Relaxed structures from a DFT study of cleavage through a sheet of interstitial B in the (10-10) plane of TaN (P-6m2); WC-type structure, 2.95 B per nm² or 1 per 4 primitive cells of the plane, neutral cell, cut between atomic planes 1.70 Å apart, with N outermost on one side and Ta on the other

They can include metastable forms, forms that only their symmetry keeps from distorting, and reference structures, such as a clean host or a free molecule. Many lattices were held, and may come from another functional. Learned potentials proposed many of the starting structures, and made any amorphous part.

A slab (1 B, 20 N and 20 Ta atoms), relaxed in r2SCAN with the first 8 atoms held:
41
Lattice="0 -5.8717 0 5.7692 -2.9358 0 0 0 23.5" pbc="T T F"
Ta 0.002 -4.406 11.335
Ta 2.886 -4.406 11.335
Ta 0.002 -1.47 11.335
Ta 2.886 -1.47 11.335
N 1.444 -5.874 12.183
N 4.328 -5.874 12.183
N 1.444 -2.938 12.183
N 4.328 -2.938 12.183
N 5.319 -8.185 5.63
N 2.412 -5.277 5.632
N 5.317 -5.259 5.639
N 2.387 -2.284 5.726
Ta 3.796 -3.754 6.013
Ta 1.001 -0.781 6.095
Ta 3.865 -6.774 6.215
Ta 0.963 -3.771 6.335
B 5.113 -5.016 7.167
Ta 2.897 -5.794 8.733
Ta 5.723 -2.962 8.69
Ta 2.867 -2.889 8.731
Ta 0.061 -3.005 8.912
N 4.322 -7.32 9.635
N 1.467 -4.439 9.639
N 1.443 -1.444 9.617
N 4.297 -4.378 9.656
Ta 2.886 -5.875 13.892
Ta 0.001 -2.938 13.892
Ta 2.886 -2.938 13.892
Ta 0.001 -0.002 13.889
N 4.328 -7.341 14.725
N 1.443 -4.406 14.725
N 4.329 -4.406 14.725
N 1.443 -1.47 14.725
Ta 0.002 -4.406 16.487
Ta 2.886 -4.406 16.487
Ta 0.001 -1.469 16.487
Ta 2.886 -1.47 16.488
N 1.444 -5.874 17.086
N 4.328 -5.874 17.086
N 1.443 -2.938 17.086
N 4.328 -2.938 17.086

A periodic cell of the crystal with a sheet of the guest (1 B, 20 N and 20 Ta atoms), relaxed in r2SCAN with its height free:
41
Lattice="0 -5.8717 0 5.7692 -2.9358 0 0 -1.4679 12.8983" pbc="T T T"
Ta 5.742 -7.369 0.824
Ta 5.708 -4.572 0.754
Ta 2.898 -4.433 0.824
Ta 2.932 -1.636 0.754
B 1.435 -6.122 1.114
N 1.435 -2.946 1.629
N 4.29 -5.935 1.733
N 4.35 -2.999 1.733
N 1.435 -5.346 2.188
Ta 0 -2.919 3.43
Ta 2.871 -2.919 3.43
Ta 5.735 -8.797 3.508
Ta 2.905 -5.861 3.508
N 4.322 -7.351 4.316
N 4.318 -4.415 4.316
N 1.435 -1.449 4.311
N 1.435 -4.358 4.393
Ta 2.876 -7.355 6.022
Ta 5.761 -7.346 6.031
Ta 2.879 -4.411 6.031
Ta 5.764 -4.419 6.022
N 4.321 -8.829 6.874
N 1.435 -5.892 6.877
N 4.319 -5.893 6.874
N 1.435 -2.953 6.878
Ta 5.762 -8.852 8.571
Ta 2.878 -5.916 8.571
Ta 5.762 -5.912 8.572
Ta 2.878 -2.976 8.572
N 1.435 -7.39 9.424
N 4.312 -7.39 9.426
N 1.435 -4.459 9.413
N 4.328 -4.454 9.426
Ta 2.873 -7.411 11.126
Ta 5.762 -7.418 11.108
Ta 2.878 -4.482 11.108
Ta 5.767 -4.475 11.126
N 1.435 -3.058 11.91
N 4.333 -8.886 11.972
N 4.307 -5.951 11.972
N 1.435 -5.921 11.97

A periodic cell of the crystal with a sheet of the guest (1 B, 20 N and 20 Ta atoms), relaxed in r2SCAN with its height free:
41
Lattice="0 -5.8717 0 5.7692 -2.9358 0 0 -1.4679 13.0033" pbc="T T T"
Ta 2.842 -7.32 0.885
Ta 5.752 -4.385 0.885
Ta 5.687 -7.311 1.057
Ta 2.906 -4.375 1.057
N 4.294 -5.842 1.798
N 1.412 -2.905 1.849
N 4.299 -2.906 1.798
N 1.412 -5.869 1.862
Ta 5.741 -8.793 3.527
Ta 2.852 -5.858 3.527
Ta 5.741 -5.843 3.528
Ta 2.852 -2.907 3.528
N 4.298 -7.318 4.373
N 1.412 -4.384 4.382
N 4.295 -4.382 4.373
N 1.412 -1.448 4.381
Ta 2.856 -7.32 6.073
Ta 5.739 -7.322 6.072
Ta 2.854 -4.387 6.072
Ta 5.737 -4.384 6.073
N 4.301 -8.79 6.925
N 1.412 -5.854 6.915
N 4.292 -5.854 6.925
N 1.412 -2.918 6.918
Ta 5.745 -8.792 8.613
Ta 2.848 -5.857 8.613
Ta 5.737 -5.858 8.616
Ta 2.856 -2.922 8.616
N 1.412 -7.372 9.413
N 1.412 -4.342 9.409
N 4.3 -7.322 9.498
N 4.293 -4.386 9.498
Ta 2.88 -7.347 11.196
Ta 5.717 -7.299 11.205
Ta 2.876 -4.363 11.205
Ta 5.713 -4.411 11.196
N 1.412 -5.843 11.301
N 4.286 -8.784 12.134
N 4.307 -5.848 12.134
N 1.412 -2.936 12.056
B 1.412 -6.006 12.615
